Relaxed structures from a DFT study of these cases:
- an O vacancy with added 2 F near the interface of amorphous HfO2 on amorphous SiO2
- an O vacancy near the interface of amorphous HfO2 on amorphous SiO2

They can include metastable forms and reference structures, such as a clean host or a free molecule. Learned potentials proposed many of the starting structures, and made any amorphous part.

A periodic cell (F2Hf40O149Si35), relaxed in r2SCAN:
226
Lattice="11 0 0 0 11 0 0 0 24.3671" pbc="T T T"
O 7.046 3.658 0.093
Si 8.011 2.349 0.193
Hf 8.027 7.348 0.16
Hf 3.329 10.749 0.208
O 1.189 3.256 0.559
O 0.84 8.699 0.618
O 7.037 1.237 0.927
Hf 4.335 7.575 0.875
O 9.322 2.778 1.089
Hf 10.591 4.604 1.155
O 6.241 8.037 1.199
O 1.644 0.258 1.28
O 9.039 8.696 1.412
Hf 10.831 10.388 1.4
O 8.71 5.822 1.495
Hf 7.274 10.087 1.478
O 3.502 9.291 1.832
O 3.994 0.895 1.854
O 9.02 0.13 1.996
Hf 2.237 2.1 2.059
O 0.649 5.862 2.281
O 4.16 3.378 2.503
O 3.435 6.707 2.454
Hf 5.655 1.956 2.687
O 0.161 1.377 2.933
O 5.84 10.798 2.921
O 7.379 3.008 2.973
O 0.192 9.133 3.026
Hf 9.239 1.875 3.12
O 9.814 4.117 3.229
Hf 7.899 4.967 3.216
Hf 1.609 7.616 3.201
O 7.531 9.131 3.306
O 1.51 3.456 3.392
Hf 9.324 8.28 3.43
Hf 3.729 10.454 3.477
Hf 4.008 5.089 3.649
O 5.976 5.501 3.61
O 2.552 1.009 3.913
Hf 0.385 4.973 4.333
O 8.338 6.66 4.338
O 8.175 0.585 4.372
O 10.909 7.087 4.407
O 2.769 8.752 4.421
O 5.365 1.696 4.619
O 2.189 5.976 4.576
Hf 6.666 10.104 4.85
Hf 1.113 1.955 4.984
O 9.99 2.325 5.177
O 4.674 10.194 5.211
O 3.888 3.879 5.294
O 9.265 9.084 5.332
O 7.638 4.422 5.445
O 6.134 8.176 5.443
O 4.477 6.288 5.547
O 0.272 0.158 5.717
Hf 6.54 6.221 5.703
O 1.286 3.858 5.807
O 10.179 5.286 6.039
Hf 9.189 0.331 6.094
Hf 4.116 8.38 6.103
Hf 9.835 7.29 6.237
Hf 4.448 2.198 6.322
O 2.425 1.63 6.607
Hf 9.075 3.616 6.583
Hf 2.775 5.147 6.556
O 7.277 10.653 6.705
O 8.037 6.813 7.054
O 0.487 8.046 7.094
O 8.363 1.835 7.152
O 2.757 9.729 7.324
Hf 0.8 10.088 7.284
O 3.19 7.016 7.439
O 4.869 0.572 7.539
O 5.922 2.894 7.563
O 9.773 10.318 7.796
O 3.438 3.678 7.915
O 5.073 8.784 7.876
O 0.002 3.058 7.991
O 1.277 5.494 7.973
O 5.858 5.785 8.033
Hf 6.748 1.002 8.226
Hf 1.827 2.249 8.482
O 8.79 4.265 8.505
O 0.856 0.491 8.727
Hf 1.671 7.396 8.736
Hf 3.987 10.334 8.932
Hf 7.802 6.095 8.956
O 9.843 6.556 9.108
Hf 5.117 4.018 9.221
Hf 10.839 4.651 9.2
Hf 4.888 7.369 9.282
O 3.319 1.267 9.521
O 0.433 8.953 9.541
O 8.44 1.166 9.625
O 3.155 8.479 9.618
O 6.045 10.493 9.641
O 6.923 7.658 9.79
Hf 10.029 10.828 9.773
O 3.806 5.761 9.875
O 5.984 2.235 10.017
O 1.422 3.531 10.242
O 6.859 4.681 10.179
O 1.073 6.242 10.424
Hf 7.992 2.979 10.524
O 9.021 9.229 10.639
Hf 10.425 7.696 10.805
O 9.886 3.7 10.857
O 4.012 3.634 11.022
Hf 6.96 9.409 11.045
O 10.843 0.885 11.192
O 5.032 8.247 11.233
O 3.83 10.545 11.303
Hf 4.199 1.649 11.389
Hf 2.614 5.077 11.417
O 9.072 6.403 11.697
Hf 0.311 2.63 11.848
O 7.623 10.952 12.076
Si 4.213 9.272 12.215
O 2.429 1.914 12.421
O 7.868 2.528 12.396
O 0.458 7.832 12.471
F 7.413 7.949 12.662
O 5.526 1.453 12.816
O 1.057 4.377 12.915
O 3.511 5.998 12.935
Si 7.122 1.197 12.971
Si 8.483 6.794 13.118
O 5.602 9.667 13.057
O 3.156 8.817 13.36
O 0.341 2.078 13.801
O 1.624 10.812 13.754
Si 1.796 1.394 13.861
O 7.683 5.711 13.97
Si 0.098 7.519 14.004
O 9.472 7.61 14.081
O 5.576 7.297 14.189
O 9.657 4.173 14.304
Si 4.401 6.147 14.271
Si 0.272 4.517 14.388
Si 6.008 8.833 14.414
O 7.551 0.949 14.514
Si 2.133 9.485 14.476
O 5.032 4.67 14.555
O 0.493 6.1 14.619
O 0.865 8.6 14.894
O 7.458 9.33 14.949
O 2.772 1.789 15.066
Si 8.376 4.774 15.116
F 5.044 9.426 15.483
Si 7.783 10.81 15.62
O 7.191 3.847 15.735
O 3.63 6.567 15.658
O 0.708 3.894 15.811
Si 5.572 3.978 15.927
O 2.787 9.839 15.882
O 4.951 2.517 16.226
O 9.273 10.933 16.251
O 8.966 5.636 16.356
Si 3.44 2.036 16.52
O 6.731 0.054 16.817
O 0.389 1.447 16.875
Si 0.925 2.99 17.12
Si 4.337 6.384 17.119
O 4.998 4.889 17.157
O 2.526 3.095 17.332
O 5.652 7.307 17.317
Si 3.225 10.159 17.382
Si 10.08 0.66 17.456
O 3.341 0.754 17.479
O 4.67 9.686 17.907
Si 8.985 5.74 17.967
Si 6.127 10.326 18.11
O 9.185 1.782 18.236
O 3.284 6.818 18.259
O 2.228 9.341 18.356
O 0.184 3.47 18.483
O 10.352 6.433 18.467
O 8.725 4.296 18.63
O 7.829 6.639 18.557
Si 6.55 7.551 18.642
O 7.056 9.082 18.571
O 10.464 10.575 18.591
Si 9.7 3.097 19.044
Si 2.629 7.999 19.182
O 6.09 0.381 19.312
O 1.314 7.394 19.822
Si 10.744 7.138 19.868
O 5.825 7.168 20.035
O 9.974 8.544 20.143
Si 9.954 10.157 20.076
O 3.608 8.44 20.404
O 8.477 10.73 20.377
Si 7.061 0.47 20.583
O 9.659 2.899 20.663
O 7.223 2.046 20.83
O 10.447 6.125 21.105
Si 4.719 7.535 21.155
O 10.927 10.834 21.187
Si 8.359 2.84 21.641
O 3.955 6.214 21.69
O 6.316 10.808 21.845
O 7.786 4.301 22.015
O 5.458 8.372 22.349
Si 0.418 0.294 22.648
O 0.964 1.839 22.601
O 0.982 7.509 22.644
O 5.191 4.171 22.702
Si 10.621 6.566 22.659
O 2.571 4.084 22.757
Si 3.866 5.096 22.873
Si 6.159 9.7 22.979
O 1.728 10.262 22.983
O 8.575 2.039 23.053
O 9.371 7.438 23.123
Si 6.677 4.595 23.173
Si 1.948 2.782 23.504
O 6.758 6.121 23.61
Si 1.587 8.655 23.573
O 10.739 5.328 23.707
O 3.19 8.581 23.831
O 7.524 9.365 23.79
O 10.438 10.985 23.866
O 3.086 1.788 24.097
O 5.268 10.322 24.196
O 3.903 5.884 24.276

A periodic cell (F2Hf40O149Si35), relaxed in r2SCAN:
226
Lattice="11 0 0 0 11 0 0 0 24.3671" pbc="T T T"
O 7.041 3.731 0.057
Si 7.985 2.408 0.188
Hf 8.06 7.375 0.154
Hf 3.338 10.792 0.221
O 1.226 3.296 0.546
O 0.829 8.765 0.56
O 7.016 1.298 0.929
Hf 4.349 7.623 0.906
O 9.308 2.843 1.064
Hf 10.622 4.636 1.169
O 6.266 8.014 1.206
O 1.666 0.301 1.261
O 9.067 8.754 1.38
Hf 10.841 10.435 1.369
O 8.727 5.87 1.502
Hf 7.282 10.121 1.462
O 9.028 0.186 1.938
O 4.014 0.924 1.851
O 3.452 9.305 1.876
Hf 2.264 2.147 2.05
O 0.663 5.918 2.279
O 4.18 3.41 2.513
O 3.462 6.734 2.477
Hf 5.67 1.986 2.704
O 0.183 1.473 2.864
O 5.854 10.818 2.914
O 7.386 3.059 2.965
O 0.216 9.173 2.988
Hf 9.25 1.926 3.075
O 9.832 4.162 3.221
Hf 7.909 5.015 3.23
Hf 1.656 7.678 3.213
O 7.551 9.136 3.26
O 1.55 3.526 3.381
Hf 9.356 8.303 3.386
Hf 3.744 10.491 3.492
Hf 4.011 5.11 3.686
O 5.986 5.529 3.654
O 2.572 1.059 3.894
O 8.183 0.627 4.297
Hf 0.398 5.043 4.327
O 8.38 6.696 4.341
O 10.944 7.154 4.402
O 2.743 8.809 4.474
O 5.349 1.721 4.628
O 2.205 6.023 4.592
Hf 6.703 10.095 4.815
Hf 1.132 2.031 4.94
O 10.003 2.358 5.143
O 4.72 10.166 5.184
O 3.863 3.906 5.321
O 9.264 9.131 5.281
O 7.659 4.45 5.449
O 0.296 0.195 5.488
O 6.187 8.175 5.461
O 4.482 6.305 5.591
Hf 6.546 6.228 5.741
O 1.262 3.911 5.81
Hf 9.216 0.404 6.018
O 10.184 5.345 6.012
Hf 4.154 8.38 6.143
Hf 9.828 7.347 6.198
Hf 4.442 2.218 6.344
O 2.398 1.634 6.587
Hf 9.113 3.64 6.567
Hf 2.748 5.174 6.603
O 7.312 10.708 6.626
Hf 0.927 10.153 7.023
O 8.382 1.865 7.128
O 8.078 6.819 7.08
O 0.457 8.117 7.126
O 2.842 9.685 7.251
O 4.86 0.558 7.475
O 3.159 7.029 7.49
O 5.908 2.878 7.608
O 10 10.467 7.641
O 3.399 3.695 7.934
O 5.105 8.756 7.917
O 0.015 3.031 8.011
O 1.203 5.55 8.008
O 5.83 5.784 8.043
Hf 6.765 0.956 8.194
Hf 1.811 2.205 8.5
O 8.826 4.267 8.468
O 1.105 0.32 8.646
Hf 1.627 7.438 8.796
Hf 7.779 6.019 8.946
F 8.117 9.74 8.927
Hf 3.926 10.391 8.915
Hf 5.103 4.001 9.258
Hf 10.824 4.628 9.252
Hf 4.874 7.383 9.343
O 9.746 6.473 9.392
O 3.383 1.339 9.498
O 8.381 1.15 9.643
O 5.874 10.617 9.618
O 3.156 8.511 9.67
O 0.342 8.876 9.661
Hf 10.071 10.628 9.67
O 6.913 7.534 9.879
O 3.814 5.78 9.955
O 5.951 2.246 10.091
O 6.873 4.623 10.176
O 1.391 3.53 10.27
O 1.086 6.249 10.488
Hf 7.973 2.88 10.58
Hf 7.115 9.449 10.678
O 10.835 0.927 10.915
O 9.838 3.696 10.904
O 3.981 3.637 11.04
Hf 10.385 7.635 11.007
O 9.197 9.28 11.034
O 5.204 8.428 11.286
O 3.794 10.607 11.325
Hf 4.231 1.657 11.38
Hf 2.569 5.04 11.437
Hf 0.266 2.55 11.842
O 8.91 6.604 12.053
Si 4.206 9.332 12.201
O 7.216 10.725 12.169
O 2.363 1.862 12.318
O 7.894 2.276 12.42
O 0.428 7.726 12.659
O 5.438 1.53 12.928
Si 6.982 1.068 13.021
O 0.97 4.312 12.976
O 3.434 5.853 13.038
O 2.982 8.636 13.017
F 7.261 8.149 13.208
Si 8.475 6.969 13.511
O 5.184 9.736 13.493
O 0.294 1.802 13.714
Si 1.839 1.373 13.801
O 2.01 10.804 14.008
Si 0.118 7.547 14.209
O 9.594 4.123 14.28
Si 5.991 8.676 14.343
Si 0.206 4.506 14.425
O 7.698 5.875 14.372
Si 4.27 5.968 14.392
O 5.33 7.242 14.413
O 9.503 7.821 14.407
Si 2.365 9.299 14.372
O 7.433 0.799 14.561
O 5.06 4.568 14.626
O 0.384 6.074 14.767
O 2.756 2.133 14.88
O 1.056 8.589 14.992
Si 8.398 4.673 15.24
O 6.991 9.315 15.413
O 3.475 9.257 15.565
O 7.197 3.725 15.794
O 0.666 3.781 15.79
O 3.447 6.242 15.776
Si 7.633 10.819 15.794
Si 5.578 3.855 15.994
O 4.906 2.407 16.283
O 9.172 10.849 16.307
Si 3.353 1.959 16.366
O 9.17 5.303 16.503
O 3.061 0.466 16.88
O 0.278 1.381 16.876
Si 3.359 9.906 17.047
O 6.783 0.287 17.075
Si 0.863 2.898 17.116
O 5.061 4.784 17.24
Si 4.198 6.17 17.222
O 2.466 2.879 17.367
O 5.314 7.333 17.42
Si 9.982 0.619 17.494
O 4.745 9.826 17.797
O 2.345 9.036 17.947
Si 8.931 5.675 18.047
O 7.612 6.534 18.182
Si 6.157 10.373 18.233
O 9.126 1.785 18.266
O 3.108 6.462 18.38
O 0.132 3.452 18.46
O 7.024 9.034 18.533
O 10.184 6.536 18.561
Si 6.443 7.519 18.575
O 10.36 10.545 18.643
O 8.693 4.32 18.883
Si 9.682 3.072 19.101
Si 2.595 7.867 19.054
O 5.977 0.258 19.544
O 1.214 7.596 19.773
Si 10.675 7.217 19.932
O 5.897 7.126 20.049
O 3.646 8.398 20.182
Si 9.888 10.186 20.156
O 9.866 8.578 20.286
O 8.411 10.748 20.479
Si 7.023 0.529 20.725
O 9.712 2.821 20.712
O 7.228 2.115 20.795
O 10.497 6.149 21.138
Si 4.728 7.583 21.08
O 10.919 10.894 21.185
Si 8.38 2.859 21.647
O 3.939 6.315 21.696
O 7.85 4.34 21.997
O 6.326 0.027 22.08
O 5.426 8.538 22.208
Si 0.454 0.356 22.632
O 1.017 1.894 22.575
O 5.229 4.264 22.628
O 1.054 7.527 22.63
Si 10.685 6.598 22.689
O 2.616 4.143 22.76
Si 3.9 5.171 22.861
O 1.758 10.31 22.945
Si 6.148 9.747 23.017
O 8.537 2.05 23.056
Si 6.714 4.666 23.122
O 9.448 7.481 23.157
Si 1.993 2.831 23.493
O 6.807 6.201 23.516
Si 1.617 8.707 23.546
O 10.793 5.354 23.722
O 10.469 0.068 23.847
O 3.215 8.639 23.841
O 7.527 9.358 23.772
O 3.127 1.826 24.079
O 3.963 5.941 24.273
O 5.291 10.255 24.315

A periodic cell (F2Hf40O149Si35), relaxed in r2SCAN:
226
Lattice="11 0 0 0 11 0 0 0 24.3671" pbc="T T T"
O 7.028 3.636 0.088
Hf 7.991 7.358 0.143
Si 8.025 2.338 0.157
Hf 3.23 10.722 0.26
O 0.769 8.599 0.493
O 1.133 3.286 0.576
O 7.078 1.192 0.889
Hf 4.303 7.577 0.921
O 9.334 2.792 1.044
Hf 10.566 4.68 1.121
O 1.496 0.242 1.333
O 8.684 5.748 1.33
O 6.216 8.05 1.256
Hf 10.77 10.202 1.255
O 9.03 8.662 1.458
Hf 7.347 10.095 1.539
O 3.935 0.843 1.868
O 3.412 9.269 1.872
O 9.136 0.171 2.011
Hf 2.22 2.136 2.072
O 0.562 5.958 2.317
O 4.192 3.301 2.372
O 3.387 6.708 2.485
Hf 5.672 1.914 2.611
O 7.407 2.933 2.907
O 5.858 10.802 2.889
Hf 7.796 4.922 3.023
O 0.212 9.108 3.007
O 0.289 1.758 3.061
Hf 9.311 1.939 3.118
O 9.798 4.175 3.2
Hf 1.645 7.642 3.292
O 1.838 3.736 3.351
O 5.863 5.428 3.438
O 7.66 9.27 3.398
Hf 3.825 4.941 3.537
Hf 3.694 10.477 3.515
Hf 9.388 8.287 3.583
O 2.588 1.087 3.957
O 8.228 6.649 4.054
Hf 0.346 5.062 4.343
O 8.281 0.647 4.411
O 2.76 8.819 4.488
O 5.434 1.724 4.58
O 2.199 6.046 4.632
O 10.928 7.118 4.566
Hf 6.692 10.242 4.867
Hf 1.149 2.072 5.027
O 9.989 2.443 5.239
O 4.701 10.255 5.196
O 3.926 3.963 5.298
O 7.545 4.433 5.263
Hf 6.582 6.34 5.408
O 6.193 8.302 5.382
O 9.315 8.956 5.522
O 0.316 0.26 5.67
O 4.572 6.362 5.652
O 1.284 3.952 5.796
O 10.119 5.316 6.055
Hf 9.257 0.464 6.162
Hf 4.191 8.431 6.153
Hf 4.511 2.276 6.27
Hf 8.906 3.739 6.501
O 2.506 1.739 6.624
Hf 2.811 5.261 6.581
Hf 9.881 7.278 6.583
O 7.373 10.716 6.727
O 7.876 6.637 7.021
O 8.425 1.919 7.243
O 0.62 8.128 7.212
O 2.905 9.861 7.176
Hf 0.952 10.131 7.165
O 4.945 0.661 7.451
O 3.203 7.098 7.509
O 5.995 2.957 7.555
O 9.951 10.422 7.803
O 5.118 8.816 7.906
O 3.481 3.796 7.95
O 1.27 5.562 7.955
O 0.109 2.999 8.085
Hf 6.795 1.037 8.23
O 8.861 4.36 8.442
Hf 1.929 2.314 8.532
O 5.677 5.823 8.522
O 1.173 0.392 8.726
O 9.787 6.762 8.818
Hf 1.757 7.394 8.934
Hf 3.972 10.503 8.854
Hf 10.839 4.661 9.149
Hf 7.743 6.08 9.066
Hf 5.201 3.945 9.233
Hf 4.867 7.539 9.416
O 3.492 1.445 9.546
O 6.007 10.559 9.527
O 3.158 8.781 9.609
O 8.462 0.998 9.687
O 0.441 8.928 9.71
O 6.932 7.774 9.79
Hf 10.244 10.772 9.774
O 6.045 2.196 10.074
O 3.354 6.284 10.096
O 6.998 4.509 10.188
O 1.464 3.612 10.314
O 0.815 6.165 10.397
Hf 8.079 2.822 10.602
O 9.065 9.343 10.736
O 9.895 3.696 10.843
Hf 10.291 7.646 10.763
Hf 7.019 9.565 10.892
O 4.044 3.85 10.976
O 10.931 0.992 11.112
O 8.84 6.253 11.275
O 5.114 8.561 11.355
Hf 4.239 1.817 11.476
Hf 2.555 5.18 11.518
O 3.909 10.799 11.479
Hf 0.341 2.71 11.895
O 7.083 0.046 12.148
F 6.652 6.502 12.275
Si 4.13 9.452 12.326
O 2.419 2.026 12.407
O 0.343 7.503 12.404
O 7.98 2.445 12.492
Si 8.163 6.322 12.759
O 2.786 8.762 12.938
O 5.455 1.869 13.022
F 7.199 8.679 12.951
Si 6.971 1.326 13.111
O 0.98 4.445 13.09
O 3.567 5.926 13.097
O 9.126 7.369 13.62
O 5.043 9.757 13.682
O 0.338 1.996 13.783
O 7.899 5.136 13.792
Si 1.846 1.478 13.871
Si 10.764 7.446 13.889
O 1.874 10.897 13.983
Si 6.174 8.762 14.239
Si 1.986 9.332 14.259
Si 4.47 6.047 14.424
O 5.595 7.285 14.467
O 7.431 0.943 14.609
Si 0.302 4.564 14.61
O 0.503 8.732 14.568
O 5.19 4.607 14.685
O 9.811 3.893 14.79
O 0.172 6.175 14.781
O 2.807 2.144 14.961
Si 8.423 4.593 15.221
O 7.19 9.397 15.314
O 2.927 9.129 15.557
O 3.643 6.325 15.811
Si 7.766 10.884 15.756
O 7.262 3.674 15.896
Si 5.644 3.814 16.035
O 1.026 4.045 15.963
O 9.338 10.971 16.158
O 5.002 2.34 16.272
O 8.748 5.769 16.307
Si 3.45 1.916 16.423
O 0.404 1.523 16.799
O 3.122 0.418 16.887
Si 3.337 9.836 16.941
O 7.004 0.225 17.127
Si 1.051 2.986 17.194
O 5.061 4.679 17.298
Si 4.311 6.126 17.279
O 4.904 9.713 17.256
Si 10.12 0.706 17.384
O 2.635 2.826 17.491
O 5.517 7.165 17.55
Si 8.962 5.803 17.912
O 2.514 9.091 18.103
Si 6.135 10.295 18.1
O 9.239 1.814 18.189
O 3.203 6.472 18.409
O 10.338 6.521 18.365
O 8.826 4.319 18.506
O 10.491 10.603 18.517
O 0.28 3.444 18.552
O 7.832 6.62 18.655
O 6.924 9.008 18.672
Si 6.507 7.457 18.786
Si 9.748 3.117 19.01
Si 2.671 7.847 19.122
O 5.843 0.212 19.395
Si 10.696 7.212 19.79
O 1.254 7.547 19.759
Si 9.903 10.209 19.985
O 9.892 8.597 20.074
O 5.886 7.032 20.216
O 8.408 10.784 20.208
O 3.672 8.351 20.307
Si 6.969 0.446 20.54
O 9.587 2.928 20.621
O 7.144 2.032 20.741
O 10.395 6.181 21.018
O 10.861 10.877 21.12
Si 4.709 7.496 21.217
Si 8.274 2.829 21.576
O 3.876 6.234 21.785
O 6.38 10.821 21.893
O 7.694 4.282 21.98
O 5.409 8.405 22.378
O 0.964 7.514 22.517
Si 0.366 0.282 22.594
O 0.911 1.829 22.612
Si 10.591 6.584 22.586
O 5.136 4.165 22.745
O 2.528 4.069 22.795
Si 3.812 5.086 22.942
O 1.682 10.248 22.94
O 8.523 2.037 22.992
Si 6.106 9.731 23.016
O 9.343 7.444 23.102
Si 6.633 4.587 23.179
Si 1.876 2.776 23.534
Si 1.572 8.623 23.482
O 10.76 5.358 23.642
O 6.718 6.118 23.61
O 3.151 8.559 23.842
O 10.359 10.923 23.775
O 7.462 9.382 23.852
O 2.986 1.777 24.169
O 5.146 10.363 24.157
O 3.868 5.861 24.352

A periodic cell (F2Hf40O149Si35, charge +4), relaxed in r2SCAN:
226
Lattice="11 0 0 0 11 0 0 0 24.3671" pbc="T T T"
O 6.934 3.42 0.149
Hf 8.015 7.32 0.137
Si 8.08 2.258 0.233
Hf 3.267 10.657 0.21
O 1.199 3.28 0.553
O 0.897 8.495 0.568
Hf 4.296 7.499 0.819
O 7.355 1.039 1.103
O 9.319 2.848 1.141
Hf 10.569 4.602 1.123
Hf 10.792 10.154 1.224
O 6.188 8.021 1.258
O 1.567 0.195 1.353
O 8.952 8.844 1.416
O 8.737 5.889 1.533
Hf 7.044 9.929 1.482
O 3.987 0.846 1.829
O 3.454 9.232 1.804
Hf 2.329 2.066 1.931
O 0.619 5.79 2.337
O 9.75 0.318 2.431
O 3.426 6.648 2.416
O 4.075 3.337 2.567
Hf 5.623 1.921 2.764
O 0.373 2.087 2.932
O 0.198 8.993 2.946
O 7.308 3.054 2.986
O 5.72 10.758 2.955
Hf 9.133 1.998 3.211
Hf 7.87 5.045 3.226
Hf 1.596 7.531 3.151
O 9.732 4.16 3.322
O 7.527 9.223 3.349
O 1.201 3.255 3.366
Hf 9.318 8.341 3.487
Hf 3.612 10.405 3.473
O 5.97 5.564 3.636
Hf 4.04 5.12 3.677
O 2.487 1.019 3.898
O 8.037 0.665 4.398
Hf 0.255 5.031 4.41
O 8.323 6.71 4.372
O 2.74 8.681 4.403
O 2.165 5.872 4.522
O 10.89 7.088 4.471
O 5.363 1.692 4.669
Hf 6.559 10.15 4.882
Hf 1.14 1.879 5.148
O 9.983 2.28 5.193
O 4.558 10.22 5.224
O 3.828 3.838 5.278
O 6.056 8.202 5.44
O 9.284 9.124 5.365
O 7.605 4.452 5.486
O 4.442 6.26 5.561
O 0.263 0.13 5.788
O 1.262 3.857 5.776
Hf 6.525 6.247 5.767
Hf 9.158 0.299 6.082
O 10.129 5.292 6.11
Hf 4.049 8.386 6.098
Hf 9.806 7.304 6.307
Hf 4.442 2.223 6.376
Hf 9.02 3.599 6.632
Hf 2.778 5.137 6.567
O 2.43 1.628 6.682
O 7.242 10.64 6.728
O 7.996 6.868 7.098
O 0.493 8.033 7.103
O 8.345 1.807 7.166
O 2.722 9.758 7.342
Hf 0.754 10.059 7.406
O 3.182 7.005 7.454
O 4.871 0.575 7.553
O 5.923 2.897 7.597
O 9.715 10.353 7.84
O 10.998 3.07 7.939
O 3.441 3.679 7.915
O 5.029 8.804 7.878
O 1.273 5.455 7.956
O 5.856 5.792 8.04
Hf 6.744 1.019 8.283
O 8.766 4.264 8.539
Hf 1.811 2.256 8.576
Hf 1.641 7.341 8.744
O 0.807 0.523 8.808
Hf 7.8 6.124 9.014
O 9.867 6.575 9.019
Hf 3.976 10.324 8.96
Hf 10.818 4.643 9.222
Hf 5.097 4.033 9.267
Hf 4.865 7.348 9.267
O 3.345 1.276 9.501
O 0.417 8.948 9.507
O 3.12 8.47 9.587
O 8.419 1.224 9.654
O 6.029 10.503 9.659
O 6.886 7.696 9.767
Hf 9.951 10.879 9.84
O 3.777 5.756 9.89
O 5.968 2.247 10.039
O 6.823 4.712 10.207
O 1.389 3.503 10.264
O 1.033 6.184 10.403
Hf 7.973 3.03 10.573
O 8.993 9.238 10.66
Hf 10.375 7.702 10.761
O 9.882 3.702 10.878
O 3.989 3.629 11.043
Hf 6.917 9.402 11.081
O 4.963 8.223 11.187
O 10.793 0.887 11.263
O 3.786 10.533 11.262
Hf 4.194 1.642 11.405
Hf 2.61 5.076 11.471
O 8.948 6.395 11.527
Hf 0.288 2.624 11.94
O 7.615 10.977 12.057
Si 4.159 9.249 12.176
O 2.394 1.896 12.378
O 7.842 2.558 12.431
O 0.472 7.729 12.376
F 7.268 7.843 12.604
O 5.51 1.432 12.825
Si 7.114 1.208 12.985
O 1.08 4.364 13.006
O 3.538 5.993 12.954
Si 8.402 6.74 12.996
O 5.587 9.64 12.965
O 3.094 8.775 13.294
O 0.369 1.953 13.84
Si 1.912 1.5 13.915
O 7.674 5.639 13.883
Si 0.039 7.572 13.916
O 9.412 7.605 13.891
O 2.114 10.948 14.146
O 9.713 4.198 14.303
Si 4.38 6.158 14.328
O 5.457 7.421 14.345
Si 5.915 8.961 14.442
O 7.547 0.957 14.512
Si 0.304 4.617 14.476
Si 2.187 9.412 14.524
O 5.095 4.722 14.6
O 0.491 6.216 14.641
O 0.698 8.824 14.66
O 2.844 2.288 14.948
O 7.387 9.356 14.98
Si 8.388 4.772 15.08
F 4.973 9.896 15.29
Si 7.784 10.836 15.635
O 3.524 6.46 15.689
O 7.226 3.852 15.75
O 0.733 3.97 15.887
Si 5.617 4.019 15.976
O 2.807 9.188 15.986
O 9.282 10.95 16.227
O 4.983 2.572 16.325
O 8.968 5.677 16.29
Si 3.444 2.102 16.446
O 6.767 0.124 16.848
O 0.363 1.483 16.876
O 3.223 0.602 16.966
Si 4.253 6.394 17.142
Si 0.924 3.004 17.176
O 5.057 4.966 17.205
O 5.514 7.423 17.295
Si 3.223 10.042 17.291
Si 10.061 0.68 17.45
O 2.526 3 17.432
Si 8.921 5.752 17.902
O 4.688 9.762 17.894
Si 6.149 10.389 18.121
O 9.168 1.79 18.251
O 3.222 6.843 18.297
O 10.242 6.499 18.436
O 7.677 6.594 18.405
O 2.259 9.422 18.436
O 0.168 3.488 18.527
O 8.701 4.313 18.586
Si 6.489 7.601 18.599
O 7.053 9.111 18.555
O 10.409 10.562 18.569
Si 9.668 3.119 19.047
Si 2.565 8.028 19.218
O 6.081 0.427 19.334
Si 10.646 7.163 19.844
O 1.212 7.449 19.791
O 5.787 7.227 20.002
Si 9.902 10.162 20.055
O 9.861 8.55 20.159
O 8.455 10.776 20.418
O 3.527 8.403 20.48
Si 7.024 0.481 20.628
O 9.594 2.931 20.668
O 7.158 2.04 20.973
O 10.368 6.114 21.065
Si 4.684 7.492 21.148
O 10.94 10.799 21.135
O 3.971 6.127 21.637
Si 8.35 2.831 21.701
O 6.247 10.738 21.836
O 7.784 4.276 22.166
O 5.427 8.274 22.389
Si 0.374 0.242 22.605
O 0.913 1.786 22.624
Si 10.611 6.513 22.611
O 0.986 7.434 22.556
O 2.544 4.012 22.695
O 5.157 4.108 22.763
Si 3.827 5.032 22.829
Si 6.108 9.636 22.964
O 1.679 10.206 23.009
O 8.655 2.009 23.099
O 9.389 7.394 23.16
Si 6.63 4.479 23.294
Si 1.897 2.756 23.479
Si 1.605 8.556 23.496
O 10.734 5.284 23.678
O 6.716 5.987 23.835
O 3.206 8.552 23.772
O 7.461 9.28 23.785
O 10.352 10.889 23.786
O 3.002 1.752 24.159
O 3.798 5.846 24.223
O 5.253 10.277 24.231
